palladium molybdenum oxide (PdMo2O7) (P1, No. 1); an optimally tuned hybrid with spin-orbit coupling; calculated band gap: 4.25 eV
yttrium tungsten oxide (Y6WO12) (R-3, No. 148); HSE06 hybrid DFT; calculated band gap: 4.53 eV
barium tantalum nitride (Ba2TaN3) (C2/c, No. 15); HSE06 hybrid DFT; calculated band gap: 2.98 eV
magnesium ruthenium hydride (Mg2RuH6) (Fm-3m, No. 225); HSE06 hybrid DFT; calculated band gap: 4.53 eV
ThCuKTeS2 (Cmcm, No. 63); HSE06 hybrid DFT; calculated band gap: 2.11 eV
ordered In1.5Al0.5Se2.5S0.5 (Pm, No. 6), start: HSE06; GW (G₀W₀@HSE06); calculated band gap: 1.78 eV
LiPt3BeZn (P4mm); r2SCAN meta-GGA; calculated band gap: 0.00 eV
Zn2SeIBr (Imm2); DD-RSH-CAM with spin-orbit coupling; calculated band gap: 3.72 eV